Calculated properties

1. Ni₂SnAs in Pmmn: r²SCAN minimum Ni–As interatomic distance 2.38 Å, minimum Ni–Sn interatomic distance 2.62 Å
2. ZrCu₄Si₂ in P4₂/mnm: r²SCAN minimum Cu–Si interatomic distance 2.35 Å, minimum Zr–Si interatomic distance 2.84 Å
3. Pd6CuTe in C2/m: r²SCAN minimum Pd–Cu interatomic distance 2.66 Å, first-neighbor distance r(Pd–Pd) 2.66 Å, minimum Pd–Te interatomic distance 2.71 Å
4. La5Mg3 in P4/mmm: r²SCAN minimum La–Mg interatomic distance 3.43 Å
5. La5Ni2Ga3 in Cmcm: r²SCAN minimum Ni–Ga interatomic distance 2.47 Å, minimum La–Ni interatomic distance 2.69 Å, minimum La–Ga interatomic distance 3.17 Å
6. NiAsO₂ in R3̄m: r2SCAN+U minimum As–O interatomic distance 1.88 Å, minimum Ni–O interatomic distance 2.04 Å
7. Ba3Mg2Bi2Sb2 in C2/m: r2SCAN+rVV10 first-neighbor distance r(Sb–Sb) 2.85 Å, minimum Mg–Bi interatomic distance 2.93 Å, minimum Ba–Bi interatomic distance 3.51 Å
8. Fr₃Ag₂Br₇ in I4/mmm: r2SCAN+rVV10 minimum Ag–Br interatomic distance 2.68 Å, minimum Fr–Br interatomic distance 3.66 Å
9. GaTiVO₆ in P4₂nm: r²SCAN minimum V–O interatomic distance 1.80 Å, minimum Ti–O interatomic distance 1.89 Å, minimum Ga–O interatomic distance 1.94 Å
10. Ti4Mo2Al3 in C2/m: r²SCAN minimum Ti–Mo interatomic distance 2.56 Å, minimum Mo–Al interatomic distance 2.73 Å
11. CaMg₃Sn₂ in C2/m: r²SCAN minimum Mg–Sn interatomic distance 2.82 Å, minimum Ca–Sn interatomic distance 3.33 Å
12. Na₂MgSi in P6₃/mmc: r²SCAN minimum Mg–Si interatomic distance 2.74 Å, first-neighbor distance r(Na–Na) 3.14 Å
13. Ti4SnTe8 in R-3m: r2SCAN+rVV10 minimum Ti–Te interatomic distance 2.77 Å, minimum Sn–Te interatomic distance 3.03 Å
14. LiSc₂Mg₅ in I4/mmm: r²SCAN minimum Li–Mg interatomic distance 3.08 Å, first-neighbor distance r(Mg–Mg) 3.08 Å, minimum Sc–Mg interatomic distance 3.18 Å
15. MnPtAu6 in C2/m: r²SCAN first-neighbor distance r(Au–Au) 2.85 Å, minimum Mn–Au interatomic distance 2.86 Å, minimum Pt–Au interatomic distance 2.88 Å
16. Hf2TiRh5 in Pbam: r²SCAN minimum Ti–Rh interatomic distance 2.56 Å, minimum Hf–Rh interatomic distance 2.69 Å
17. TaON in I41md: r²SCAN minimum Ta–N interatomic distance 1.94 Å, minimum Ta–O interatomic distance 1.97 Å
18. ScTaPt₄ in C2/m: r²SCAN minimum Ta–Pt interatomic distance 2.77 Å, minimum Sc–Pt interatomic distance 2.82 Å
19. CeThSe₂ in I4₁/amd: r2SCAN+rVV10 minimum Th–Se interatomic distance 2.97 Å, minimum Ce–Se interatomic distance 2.98 Å
20. Ba₅Sr₁₂Ca in Cmmm: r²SCAN first-neighbor distance r(Sr–Sr) 4.13 Å, minimum Sr–Ca interatomic distance 4.19 Å, minimum Ba–Sr interatomic distance 4.20 Å
21. Cu₃Mo₂O₈(OH)₂ in P1̄: r2SCAN+U minimum O–H interatomic distance 0.97 Å, minimum Mo–O interatomic distance 1.75 Å, minimum Cu–O interatomic distance 1.93 Å
22. C₁₂H₁₃NO₆ in P1̄: r2SCAN+rVV10 minimum H–O interatomic distance 0.99 Å, minimum H–N interatomic distance 1.04 Å, minimum C–H interatomic distance 1.08 Å, minimum C–O interatomic distance 1.23 Å, first-neighbor distance r(C–C) 1.39 Å
23. Co₃Pt in P4/mmm: r²SCAN first-neighbor distance r(Co–Co) 2.45 Å, first-neighbor distance r(Pt–Pt) 2.64 Å
24. V2RuPd6 in C2/m: r²SCAN minimum V–Ru interatomic distance 2.62 Å, minimum V–Pd interatomic distance 2.63 Å, first-neighbor distance r(Pd–Pd) 2.65 Å